r²SCAN+SOC gives the Ga3BN2P2 (11-20) surface (P3m1, #156) (6.7 Å film) an E_vac − E_VBM of 5.44 eV.

r2SCAN gives HgTl2PbBr4 (C2/m, #12) a Hill shear modulus of 7.01 GPa, an isotropic Young's modulus in the Voigt–Reuss–Hill (VRH) scheme of 18.47 GPa, a Poisson's ratio from the Hill-averaged bulk and shear moduli of 0.317, a polycrystalline P-wave velocity of 1.958 km s⁻¹, an aggregate shear-wave velocity V_S of 1.013 km s⁻¹ and a Debye characteristic temperature from elastic data of 103.7 K.

optB88-vdW gives Ti2TaGe2 (P4/mbm) a V/N of 16.4 Å³ per atom.

r2SCAN predicts that ordered Ta0.75Nb0.25CrB2 (Cm, #8) has an average distance from Nb to its 7 nearest neighbors of 2.342 Å and an average distance from Ta to its 7 nearest neighbors of 2.342 Å.

HSE06 predicts that neutral antisite indium on the copper sublattice (In_Cu) in MgTiCu4In2 (P4/mmm, #123) (32-atom cell, from the pure elements) (remark: doubtful: it includes the strain energy of another functional's geometry) has a defect formation enthalpy ΔH_f of 1.34 eV.

EV93 gives a film, in (001) orientation, of Ni2PtF8 (about 8 Å thick (on the ordered crystal's own axes), with Br for the outermost F) a total magnetic moment per atom of 0.36 μB per atom.

TM gives selenium-site antimony (Sb_Se) (site 4 of 7) in Mo3VSe7Te (P3m1, #156) (1 in 21) a near-Fermi-level density of states (DOS, window half-width ≈ 0.4 eV) of 0.295 states/eV per atom, a spin polarisation in the vicinity of the Fermi level of 0.68 %, a total spin magnetic moment of the cell of 3.049 μ_B and a maximum local spin moment of 0.914 μ_B.

HLE17 gives zinc indium sulfide (ZnIn2S4) (P-42m, #111) a m_e* of 0.26 m_0.